Formula, Space group, Case, Method, Remark, Isotropic ²⁷Al hyperfine coupling a [MHz], Axial ²⁷Al hyperfine coupling b (A∥ = a + 2b) [MHz]
alpha-alumina, -, "Re at the Al position (ReAl), charge -1, spin 1/2, about C1 symmetry, nucleus: Al with 6 O at 1.81 to 1.98 Å, 3.47 Å from the atom with the most spin", r2SCAN on HSE06 geometries, the isotropic part lacks core polarization, 13.2, 1.00
wurtzite aluminum nitride, P6₃mc, "defect pair of Ge at the Al position and the Al vacancy (GeAl–VAl), charge -1, spin 1/2, about Cs symmetry, nucleus: Al with 4 N at 1.87 to 1.91 Å, 1.87 Å from the atom with the most spin", PBEsol on HSE06 geometries, the isotropic part lacks core polarization, -20.4, 0.88